Simulation summary

[DFT (r2SCAN)] Hf2Mo2C3 (I4/mmm): unit-cell parameter a = 4.529 angstrom, c = 8.585 angstrom, calculated density = 11.03 g/cc, mean NN distance = 2.150 angstrom
[DFT (PBEsol)] PtTe (P4_2/mmc, no. 131): unit-cell parameter a = 3.934 angstrom, c = 6.757 angstrom, calculated density = 10.25 g/cc, mean NN distance = 2.593 angstrom
[DFT (r2SCAN)] chalcopyrite MgSiN2 (I-42d), +2% biaxial strain in the (001) plane: unit-cell parameter a = 4.679 angstrom, c = 7.765 angstrom, calculated density = 3.141 g/cc, mean NN distance = 1.843 angstrom, shortest bond length from Si to its first coordination sphere = 1.753 angstrom, longest Si–X distance (X = first-shell neighbor) = 1.753 angstrom [measured: unstrained MgSiN2 (Pna21): density = 3.12 g/cm³ (X-ray density, X-ray powder diffraction)]
[r²SCAN+rVV10] AlBN2 (Pm, no. 6), P = 5 GPa: unit-cell parameter a = 3.071 angstrom, b-axis lattice constant = 2.764 angstrom, c = 4.263 angstrom, calculated density = 3.051 g/cc, mean NN distance = 1.527 angstrom, shortest bond length from Al to its first coordination sphere = 1.763 angstrom
[DFT (r2SCAN)] Hf4Ni (I4/m), at 6 GPa: unit-cell parameter a = 7.651 angstrom, c = 3.185 angstrom, calculated density = 13.77 g/cc, mean NN distance = 2.725 angstrom, ⟨dNN⟩ (Ni site, 8-fold coordination) = 2.725 angstrom
[DFT (r2SCAN)] Cs2AgF5 (P4/mmm): unit-cell parameter a = 6.166 angstrom, calculated density = 4.356 g/cc, mean NN distance = 2.290 angstrom, Cs–neighbour distance averaged over the 10 closest atoms = 3.187 angstrom
[DFT (r2SCAN)] Be2SSe (P-4m2, no. 115): unit-cell parameter a = 3.551 angstrom, c = 5.018 angstrom, calculated density = 3.388 g/cc, mean NN distance = 2.155 angstrom, shortest bond length from Be to its first coordination sphere = 2.136 angstrom, longest Be–X distance (X = first-shell neighbor) = 2.213 angstrom
[HSE06+D3] CaMgVI6 (P312), +2% biaxial strain in the (0001) plane: unit-cell parameter a = 7.502 angstrom, c = 7.018 angstrom, calculated density = 4.256 g/cc, mean NN distance = 2.929 angstrom, shortest bond length from Mg to its first coordination sphere = 2.952 angstrom, longest Mg–X distance (X = first-shell neighbor) = 2.952 angstrom
[hybrid DFT (HSE06)] Na2LiRhH6 (P-3m1): unit-cell parameter a = 5.204 angstrom, c = 4.964 angstrom, calculated density = 2.309 g/cc, mean NN distance = 1.836 angstrom, shortest bond length from Na to its first coordination sphere = 2.380 angstrom, longest Na–X distance (X = first-shell neighbor) = 2.623 angstrom
[r²SCAN+D3(BJ)] MgAcGeBr (R-3m, no. 166), P = 0.5 GPa: unit-cell parameter a = 4.541 angstrom, c = 40.47 angstrom, calculated density = 5.567 g/cc, mean NN distance = 2.955 angstrom, shortest bond length from Mg to its first coordination sphere = 2.747 angstrom, longest Mg–X distance (X = first-shell neighbor) = 2.778 angstrom
[rVV10] ZrV2S4Se2 (P-3m1), -1.5% biaxial strain in the (0001) plane: unit-cell parameter a = 3.455 angstrom, c = 17.75 angstrom, calculated density = 4.338 g/cc, mean NN distance = 2.476 angstrom, shortest bond length from V to its first coordination sphere = 2.385 angstrom, longest V–X distance (X = first-shell neighbor) = 2.563 angstrom
[DFT (r2SCAN)] Zn2SiO4 (I-42m), at 6 GPa: unit-cell parameter a = 4.662 angstrom, c = 7.564 angstrom, calculated density = 4.501 g/cc, mean NN distance = 1.715 angstrom, shortest bond length from Si to its first coordination sphere = 1.623 angstrom, longest Si–X distance (X = first-shell neighbor) = 1.623 angstrom [measured: Zn2SiO4 (willemite, R-3) at ambient pressure: density = 4.17 g/cm³ (X-ray density from cell)]